First-principles data

harmonic transition-state theory on r²SCAN+rVV10//rev-vdW-DF2 predicts that the reaction Al(C2H5)3* → Al(C2H5)2* + C2H5* on Al-terminated Al3Ta(110) precovered with 5.0 C2H5 per nm² (1.4 nm² cell) (remark: the same calculation in rev-vdW-DF2 missed its lab check on clean surfaces' barriers; it may split as it lands; the layer rearranges into a higher form than its reference, and a lower one may exist; no saddle, and the path may rise further; may be too fast, as any rise to the separated fragments isn't counted) has a log10 of the forward rate constant in s⁻¹ at 200 °C of -8.8, a log10 of the forward rate constant in s⁻¹ at 300 °C of -5.8 and a log10 of the forward rate constant in s⁻¹ at 400 °C of -3.7.